Q: What does DD-PBE0 on HSE06 geometries give for the Hf-F pair (Hf_Si–F_O) in alpha-quartz silica (#154) (charge 0, spin 1/2, about C1 symmetry, nucleus: F with 1 Hf at 1.99 Å and 1 Si at 2.18 Å, part of the defect, 2.18 Å from the atom with the most spin) (remark: this charge is never the stable one)?
A: The isotropic ¹⁹F hyperfine coupling a is 575 MHz, the axial ¹⁹F hyperfine coupling b (A∥ = a + 2b) is 203 MHz and the net spin on the atom (in its Voronoi cell) is 0.129 electrons.

Task: estimate the PBEsol ΔSCF on r2SCAN+rVV10 geometries result for a surface Al atom (bonded to 3 O, and to Cl of the adsorbate; 0.2 Å below the adsorbate-free surface's top heavy atom) beside intact adsorbed ZrCl4 on clean amorphous Al2O3 surface (areal coverage of 0.90 per square nanometer) (remark: its lab check passed, but had no case like this; one small patch, and a learned potential made the glass; at best metastable, as a reacted form is lower).
Answer: core-level Al 2p3/2 binding-energy shift (relative to the substrate's own line) 0.06 eV